{"compound": "HfTaV2C4", "space_group": "C2/m, no. 12", "system": "+4.5% uniaxial deformation along [100], cell otherwise fixed", "method": "BEEF-vdW", "remark": "doubtful: the average over energy may be far from the value at the Fermi level itself, and can even change the other way", "average DOS within approximately ±0.2 eV of the Fermi level [states/eV per atom]": 0.433}
{"compound": "D019 V3Sn", "space_group": "P63/mmc", "system": "-1% biaxial strain in the (0001) plane", "method": "SG4", "average DOS within approximately ±0.2 eV of the Fermi level [states/eV per atom]": 1.375, "strain energy E_s [meV atom⁻¹]": 2.975, "average of the two in-plane principal stresses (tension taken as positive) [GPa]": -3.000}
{"compound": "VMnIrRh", "space_group": "Pmmm, no. 47", "method": "DFT (LDA)", "average DOS within approximately ±0.2 eV of the Fermi level [states/eV per atom]": 0.846, "⟨v_F⟩ [10⁵ m/s]": 4.280, "spin polarization P close to the Fermi level [%]": -21.35, "Hill-averaged shear modulus G_H [GPa]": 166.1, "polycrystalline Young's modulus (Hill) [GPa]": 418.3, "maximum atom-resolved spin moment [μB]": 1.766}
{"compound": "Pt5Pd2Zn", "space_group": "I4/mmm, no. 139", "system": "(100) plane strained biaxially by -2.4%", "method": "SOGGA11", "average DOS within approximately ±0.2 eV of the Fermi level [states/eV per atom]": 0.995}